We ran r2SCAN meta-GGA on trigonal NiAm6Si2S14 in P3, No. 143 and found that its distance between the nearest silicon and sulfur atoms is 2.08 angstrom, its distance between the nearest nickel and sulfur atoms is 2.48 angstrom and its distance between the nearest americium and sulfur atoms is 2.74 angstrom.